Computed values

[HISS + transition-state theory with a kT/h prefactor] an O vacancy near the interface of SiO2 on Si(001) (model 2), 0.3 Å into the amorphous SiO2 from interface 1, total charge 0, reaction: Si-Si + H2O → Si-OH + H-Si (remark: one path at one site in one model; the bonds that change differ from those named; not checked against measurements): lg(k_f/s⁻¹), ZPE-corrected, at 125 °C = 10.2, lg(k_f/s⁻¹), ZPE-corrected, at 400 °C = 11.5, base-10 logarithm of the reverse rate constant (s⁻¹) including zero-point energy at 125 °C = -15.7, base-10 logarithm of the reverse rate constant (s⁻¹) including zero-point energy at 400 °C = -3.8
[RPBE + transition-state theory with a kT/h prefactor] regular Zn-O bonding site near the all-amorphous interface of HfO2 on In3GaZn2O8, 0.4 Å into the amorphous HfO2 from interface 2, total charge 0, reaction: Zn-O + H2 → Zn-H + H-O (remark: one path at one site in one model; the bonds that change differ from those named; not checked against measurements): lg(k_f/s⁻¹), ZPE-corrected, at 125 °C = 4.3, lg(k_f/s⁻¹), ZPE-corrected, at 400 °C = 8.0, base-10 logarithm of the reverse rate constant (s⁻¹) including zero-point energy at 125 °C = 6.3, base-10 logarithm of the reverse rate constant (s⁻¹) including zero-point energy at 400 °C = 9.2
[r2SCAN + transition-state theory with a kT/h prefactor] an N dangling bond (backed by two Si and one Ga) near the interface of Si3N4 on the polar faces of GaN, 1.3 Å into the amorphous Si3N4 from interface 1, the Ga face, (0001), of GaN against Si3N4, total charge 0, reaction: N-H + H′2 → N-H′ + HH′ (remark: one path at one site in one model; an end point may not be fully relaxed; more than one step, with one saddle converged; not checked against measurements): lg(k_f/s⁻¹), ZPE-corrected, at 125 °C = 0.0, lg(k_f/s⁻¹), ZPE-corrected, at 400 °C = 5.5
[HISS + transition-state theory with a kT/h prefactor] regular Hf-O bonding site near the all-amorphous interface of HfO2 on InGaZn4O7, 1.7 Å into the amorphous HfO2 from interface 2, total charge 0, reaction: among the atoms of Hf-O + HF, a step that breaks In-F, Zn-F, Hf-O, Hf-O and O-H and forms Zn-O, O-H, Hf-F and Hf-F (remark: one path at one site in one model; a more direct path may be much lower; not checked against measurements): lg(k_f/s⁻¹), ZPE-corrected, at 125 °C = -15.3, lg(k_f/s⁻¹), ZPE-corrected, at 400 °C = -3.6, base-10 logarithm of the reverse rate constant (s⁻¹) including zero-point energy at 125 °C = -1.9, base-10 logarithm of the reverse rate constant (s⁻¹) including zero-point energy at 400 °C = 4.4
[HISS + transition-state theory with a kT/h prefactor] Si0.75Ge0.25(001)/SiO2 interface with Si0.75Ge0.25 pseudomorphically strained to Si, Si dangling bond (backed by two Si and one Ge, a centre of the Pb family) near the interface, 0.9 Å into the Si0.75Ge0.25 from interface 1, total charge 0, reaction: Si• + H2 → Si-H + H (remark: one path at one site in one model; the released atom ends up bonded, not free; the same calculation in HSE06 missed its lab check): lg(k_f/s⁻¹), ZPE-corrected, at 125 °C = 1.3, lg(k_f/s⁻¹), ZPE-corrected, at 400 °C = 6.3
[HISS + transition-state theory with a kT/h prefactor] Ga DB backed by three N atoms near the interface of SiO2 with the polar faces of Al0.25Ga0.75N, 0.6 Å into the Al0.25Ga0.75N from interface 1, the metal face, (0001), of Al0.25Ga0.75N against SiO2, total charge +1, reaction: Ga-H + H on an anion → bare Ga + H2 (remark: one path at one site in one model; the reactants have a lower arrangement; not checked against measurements): lg(k_f/s⁻¹), ZPE-corrected, at 125 °C = 8.6, lg(k_f/s⁻¹), ZPE-corrected, at 400 °C = 10.6
[HSE06 + transition-state theory with a kT/h prefactor] an N vacancy near the interface of Al2O3 on Al0.25Ga0.75N(0001), 1.5 Å into the Al0.25Ga0.75N from interface 1, the Ga face, (0001), of Al0.25Ga0.75N against Al2O3, total charge +2, reaction: H in the N vacancy → the vacancy + H on a nearby anion (remark: one path at one site in one model; not checked against measurements): lg(k_f/s⁻¹), ZPE-corrected, at 125 °C = -9.6, lg(k_f/s⁻¹), ZPE-corrected, at 400 °C = -0.2
[RPBE + transition-state theory with a kT/h prefactor] Si4O5N2/Si(001), Si dangling bond (backed by three Si, a model of the Pb1 centre) near the interface, 1.0 Å into the Si from interface 2, total charge 0, reaction: Si• + H2 → Si-H + H (remark: one path at one site in one model; the released atom ends up bonded, not free; the same calculation in HSE06 missed its lab check): lg(k_f/s⁻¹), ZPE-corrected, at 125 °C = 3.6, lg(k_f/s⁻¹), ZPE-corrected, at 400 °C = 7.6, base-10 logarithm of the reverse rate constant (s⁻¹) including zero-point energy at 125 °C = 8.9, base-10 logarithm of the reverse rate constant (s⁻¹) including zero-point energy at 400 °C = 10.7
[r2SCAN+rVV10 + transition-state theory with a kT/h prefactor] Si dangling bond with two N and one O back bonds near the Si(001)/Si2N2O interface, 3.5 Å into the amorphous Si2N2O from interface 1, total charge 0, reaction: Si• + H2O → Si-OH + H (remark: one path at one site in one model; the released atom ends up bonded, not free; not checked against measurements): lg(k_f/s⁻¹), ZPE-corrected, at 125 °C = 0.9, lg(k_f/s⁻¹), ZPE-corrected, at 400 °C = 6.0, base-10 logarithm of the reverse rate constant (s⁻¹) including zero-point energy at 125 °C = -2.6, base-10 logarithm of the reverse rate constant (s⁻¹) including zero-point energy at 400 °C = 4.0
[HSE06 + transition-state theory with a kT/h prefactor] O vacancy near the SiO2/4H-SiC interface on the polar basal-plane faces, 3.5 Å into the amorphous SiO2 from interface 1, the Si face, (0001), of 4H-SiC against SiO2, total charge 0, reaction: Si-Si + H2 → Si-H + H-Si (remark: one path at one site in one model; not checked against measurements): lg(k_f/s⁻¹), ZPE-corrected, at 125 °C = -11.7, lg(k_f/s⁻¹), ZPE-corrected, at 400 °C = -1.4, base-10 logarithm of the reverse rate constant (s⁻¹) including zero-point energy at 125 °C = -24.3, base-10 logarithm of the reverse rate constant (s⁻¹) including zero-point energy at 400 °C = -8.9
[HISS + transition-state theory with a kT/h prefactor] near-interface N dangling bond back-bonded to two Si for Si3N4 on Si(001), 0.1 Å into the Si from interface 2, total charge 0, reaction: N• + H2 → N-H + H (remark: one path at one site in one model; the released atom ends up bonded, not free; not checked against measurements): lg(k_f/s⁻¹), ZPE-corrected, at 125 °C = 10.8, lg(k_f/s⁻¹), ZPE-corrected, at 400 °C = 11.9
[r2SCAN + transition-state theory with a kT/h prefactor] V_O near the a-ZrO2/a-Al2O3 interface, 0.9 Å into the amorphous Al2O3 from interface 1, total charge +1, reaction: H in the O vacancy → the vacancy + H on a nearby anion (remark: one path at one site in one model; not checked against measurements): lg(k_f/s⁻¹), ZPE-corrected, at 125 °C = -26.2, lg(k_f/s⁻¹), ZPE-corrected, at 400 °C = -10.0
[HSE06 + transition-state theory with a kT/h prefactor] an O vacancy near the interface of amorphous Al2O3 on amorphous InGaZn4O7, 0.4 Å into the amorphous Al2O3 from interface 2, total charge +2, reaction: H in the O vacancy + H on a nearby anion → the vacancy + H2 (remark: one path at one site in one model; more than one step, with one saddle converged; not checked against measurements): lg(k_f/s⁻¹), ZPE-corrected, at 125 °C = 3.2, lg(k_f/s⁻¹), ZPE-corrected, at 400 °C = 7.4
[HISS + transition-state theory with a kT/h prefactor] As DB with one Al, one Ga and one In back bond near the Al2O3/As-terminated In0.5Ga0.5As(001) interface, 1.0 Å into the In0.5Ga0.5As from interface 2, the lower As-terminated (001) face of In0.5Ga0.5As against Al2O3, total charge 0, reaction: As-H → bare As + H in a nearby bond (remark: one path at one site in one model; the bonds that change differ from those named; an end point may not be fully relaxed; more than one step, with one saddle converged; not checked against measurements): lg(k_f/s⁻¹), ZPE-corrected, at 125 °C = -3.6, lg(k_f/s⁻¹), ZPE-corrected, at 400 °C = 3.4
[r2SCAN + transition-state theory with a kT/h prefactor] single O vacancy near where noncrystalline Al2O3 meets the (11-20) face of ZnO, 5.3 Å into the amorphous Al2O3 from interface 1, total charge +1, reaction: H in the O vacancy → the vacancy + H on a nearby anion (remark: one path at one site in one model; not checked against measurements): lg(k_f/s⁻¹), ZPE-corrected, at 125 °C = -25.1, lg(k_f/s⁻¹), ZPE-corrected, at 400 °C = -9.3
[RPBE + transition-state theory with a kT/h prefactor] regular Si-O bond near the interface of HfO2/SiO2 on Si0.75Ge0.25(001) strained to Si, 0.5 Å into the amorphous SiO2 from interface 1, the upper (001) face of Si0.75Ge0.25 against SiO2, total charge 0, reaction: Si-O + HF → Si-F + H-O (remark: one path at one site in one model; not checked against measurements): lg(k_f/s⁻¹), ZPE-corrected, at 125 °C = 1.2, lg(k_f/s⁻¹), ZPE-corrected, at 400 °C = 6.2, base-10 logarithm of the reverse rate constant (s⁻¹) including zero-point energy at 125 °C = 8.8, base-10 logarithm of the reverse rate constant (s⁻¹) including zero-point energy at 400 °C = 10.7
[RPBE + transition-state theory with a kT/h prefactor] an O vacancy near the interface of amorphous SiO2 on amorphous InGaZnO4 (model 2), 2.3 Å into the amorphous InGaZnO4 from interface 1, total charge 0, reaction: the O vacancy + H2 → 2 H on its cations (remark: one path at one site in one model; not checked against measurements): lg(k_f/s⁻¹), ZPE-corrected, at 125 °C = 2.1, lg(k_f/s⁻¹), ZPE-corrected, at 400 °C = 6.8, base-10 logarithm of the reverse rate constant (s⁻¹) including zero-point energy at 125 °C = -4.9, base-10 logarithm of the reverse rate constant (s⁻¹) including zero-point energy at 400 °C = 2.6
[HSE06 + transition-state theory with a kT/h prefactor] V_O near the a-HfO2/a-In2O3 interface, 6.5 Å into the amorphous In2O3 from interface 1, total charge +2, reaction: H in the O vacancy + H on a nearby anion → the vacancy + H2 (remark: one path at one site in one model; may include a change elsewhere in the stack; the reactants have a lower arrangement; not checked against measurements): lg(k_f/s⁻¹), ZPE-corrected, at 125 °C = 1.6, lg(k_f/s⁻¹), ZPE-corrected, at 400 °C = 6.5
[LC-ωPBE + transition-state theory with a kT/h prefactor] threefold-coordinated Ga with a dangling bond, bonded to two As and one O, near the interface of Al2O3 on the Ga-terminated GaAs(001) surface, 0.8 Å into the GaAs from interface 1, the upper cation-terminated (001) face of GaAs against Al2O3, total charge 0, reaction: Ga• + H2 → Ga-H + H (remark: one path at one site in one model; the released atom ends up bonded, not free; not checked against measurements): lg(k_f/s⁻¹), ZPE-corrected, at 125 °C = 4.5, lg(k_f/s⁻¹), ZPE-corrected, at 400 °C = 8.1, base-10 logarithm of the reverse rate constant (s⁻¹) including zero-point energy at 125 °C = -1.3, base-10 logarithm of the reverse rate constant (s⁻¹) including zero-point energy at 400 °C = 4.8
[r2SCAN + transition-state theory with a kT/h prefactor] a Ge dangling bond (backed by three Ge) near the interface of GeO2 on Ge(001), 0.9 Å into the Ge from interface 1, total charge 0, reaction: Ge-H + H′2 → Ge-H′ + HH′ (remark: one path at one site in one model; not checked against measurements): lg(k_f/s⁻¹), ZPE-corrected, at 125 °C = -22.5, lg(k_f/s⁻¹), ZPE-corrected, at 400 °C = -7.8, base-10 logarithm of the reverse rate constant (s⁻¹) including zero-point energy at 125 °C = -23.2, base-10 logarithm of the reverse rate constant (s⁻¹) including zero-point energy at 400 °C = -8.2
[r2SCAN+rVV10 + transition-state theory with a kT/h prefactor] a Ga dangling bond (backed by three N) near the interface of SiO2 on the polar faces of GaN, 0.7 Å into the GaN from interface 1, the Ga face, (0001), of GaN against SiO2, total charge 0, reaction: Ga• + H2 → Ga-H + H (remark: one path at one site in one model; the released atom ends up bonded, not free; not checked against measurements): lg(k_f/s⁻¹), ZPE-corrected, at 125 °C = 3.8, lg(k_f/s⁻¹), ZPE-corrected, at 400 °C = 7.8
[r2SCAN + transition-state theory with a kT/h prefactor] a Si dangling bond (backed by two Si and one O) near the interface of HfO2/SiO2 on Si(001), 0.5 Å into the Si from interface 4, the lower (001) face of Si against SiO2, total charge 0, reaction: Si-H + H2S → Si-SH + H2 (remark: one path at one site in one model; not checked against measurements): lg(k_f/s⁻¹), ZPE-corrected, at 125 °C = -5.5, lg(k_f/s⁻¹), ZPE-corrected, at 400 °C = 2.2
[HSE06 + transition-state theory with a kT/h prefactor] near-interface V_N in a pseudomorphic Al0.25Ga0.75N/GaN(0001) heterostructure, 1.0 Å into the Al0.25Ga0.75N from interface 1, the Ga face, (0001), of GaN against Al0.25Ga0.75N, total charge +2, reaction: H in the N vacancy → the vacancy + H on a nearby anion (remark: one path at one site in one model; not checked against measurements): lg(k_f/s⁻¹), ZPE-corrected, at 125 °C = -17.4, lg(k_f/s⁻¹), ZPE-corrected, at 400 °C = -4.8
[r2SCAN + transition-state theory with a kT/h prefactor] V_O near the a-Al2O3/a-In3GaZn2O8 interface, 0.6 Å into the amorphous In3GaZn2O8 from interface 2, total charge +1, reaction: H in the O vacancy → the vacancy + H on a nearby anion (remark: one path at one site in one model; not checked against measurements): lg(k_f/s⁻¹), ZPE-corrected, at 125 °C = -5.3, lg(k_f/s⁻¹), ZPE-corrected, at 400 °C = 2.4